Computed values

crystal; symmetry; method; cell volume per atom [Å³ per atom]
tungsten sulfide selenide; P3̄m1; HSE06+D3; 17.8
SOF₇B; R3m; r2SCAN+rVV10; 12.4
intermetallic DyCoZn₂; R3̄m; r²SCAN; 17.0
nickel gallium germanide Ni₄Ga₃Ge; Im3̄m; r²SCAN; 12.0